initially bare amorphous InGaZnO₄ surface at an adsorbed HF coverage of 1.7 nm⁻², surface unit cell of 1.16 nm²
functional: r2SCAN+rVV10
remark: a rebuilt layer, which a real surface needn't reach; from a provisional projection; one patch of a glass that a learned potential made
mean F-In ICOHP (added F bonded to 1 Ga, 1 In and 1 Zn, with at least one of those over 0.6 Å above it): -2.85 eV
mean F-In bond order ICOBI (added F bonded to 1 Ga, 1 In and 1 Zn, with at least one of those over 0.6 Å above it): 0.27
mean F-Zn ICOHP (added F bonded to 1 Ga, 1 In and 1 Zn, with at least one of those over 0.6 Å above it): -0.77 eV
mean F-Zn bond order ICOBI (added F bonded to 1 Ga, 1 In and 1 Zn, with at least one of those over 0.6 Å above it): 0.08
mean F-Ga ICOHP (added F bonded to 1 Ga, 1 In and 1 Zn, with at least one of those over 0.6 Å above it): -2.90 eV
mean F-Ga bond order ICOBI (added F bonded to 1 Ga, 1 In and 1 Zn, with at least one of those over 0.6 Å above it): 0.26

hydroxylated bixbyite In2O3(111), with 3.4 bridging OH per nm², after adsorbing 2.3 HF per nm², 1.78 nm² cell
functional: r2SCAN+rVV10
remark: a rebuilt layer, which a real surface needn't reach; from a provisional projection
⟨ICOHP⟩ of F–In bonds, added F bound to 1 In: -4.50 eV
avg. F-In bond order from ICOBI, added F on 1 In: 0.44